compound & case & theory & remark & result \\
\hline
bare Cu(111) & Co(CO)3(NO) adsorbed on a full inhibitor layer of butanethiol (bound by BuSH → C4H9S* + ½ H2; 6.1 per nm²), 1.48 nm² cell & transition-state theory on optB88-vdW//r2SCAN+rVV10 & not checked against measurements; with estimated vibrations & log10 of the molecular desorption rate constant in s⁻¹ at 150 °C 12.8 \\
0.50 ML O/W(110) in the (2×1) phase (3-fold hollow sites) & bis(ethylcyclopentadienyl)ruthenium adsorbed on a full inhibitor layer of aniline (bound by aniline → C6H6N* + ½ H2; 3.5 per nm²), 1.70 nm² surface unit cell & transition-state theory on optB88-vdW//r2SCAN+rVV10 & not checked against measurements; with estimated vibrations & log10 of the molecular desorption rate constant in s⁻¹ at 150 °C 11.7; log10 of the molecular desorption rate constant in s⁻¹ at 250 °C 13.0 \\
a-HfO2 with an OH site density of 6.7 sites/nm² & tetrakis(dimethylamido)hafnium adsorbed on a full inhibitor layer of p-toluidine (bound by toluidine + OH* → C7H8N* + H2O; 4.2 per nm²), 1.19 nm² surface unit cell & transition-state theory on optB88-vdW//r2SCAN+rVV10 & not checked against measurements; one patch of a glass that a learned potential made; with estimated vibrations & log10 of the molecular desorption rate constant in s⁻¹ at 150 °C 9.5; log10 of the molecular desorption rate constant in s⁻¹ at 250 °C 11.4; log10 of the molecular desorption rate constant in s⁻¹ at 350 °C 12.6 \\
methylated amorphous SiO2 (a model of SiOCH), with 2.8 Si-CH3 and 1.4 OH per nm² & dimethylamine adsorbed on a full inhibitor layer of (dimethylamino)trimethylsilane (bound by SiMe3(NMe2) + H* → SiC3H9* + C2H7N; 0.7 per nm²), 1.45 nm² cell & transition-state theory on rev-vdW-DF2//r2SCAN+rVV10 & r2SCAN+rVV10 missed its lab check on layers' densities and losses; one patch of a glass that a learned potential made; the slab may have a lower form & log10 of the molecular desorption rate constant in s⁻¹ at 150 °C 12.9 \\
clean (0001) facet of Ru & tetrakis(dimethylamido)hafnium adsorbed on a full inhibitor layer of diethyl disulfide (bound by Et2S2 → 2 C2H5S*; 2.5 per nm²), less one molecule per cell,, 1.57 nm² surface unit cell & transition-state theory on rev-vdW-DF2//r2SCAN+rVV10 & not checked against measurements; with estimated vibrations & log10 of the molecular desorption rate constant in s⁻¹ at 150 °C 12.3 \\
clean TiN (100) facet & Mo(CO)6 adsorbed on a full inhibitor layer of methanethiol (bound by MeSH → CH3S* + ½ H2; 6.2 per nm²), 1.78 nm² surface unit cell & transition-state theory on optB88-vdW//r2SCAN+rVV10 & not checked against measurements; with estimated vibrations & log10 of the molecular desorption rate constant in s⁻¹ at 150 °C 11.6; log10 of the molecular desorption rate constant in s⁻¹ at 250 °C 12.6 \\